diamond(111), with one H on each top C atom, after adsorbing 13.7 H per nm², lateral cell area of 0.88 nm² by r2SCAN+rVV10 (remark: a rebuilt layer, which a real surface needn't reach; from a provisional projection) => average ICOHP of the H-C bonds for added H coordinated to 1 C -8.27 eV, mean BO(H–C) by ICOBI, added H bonded to 1 C 0.91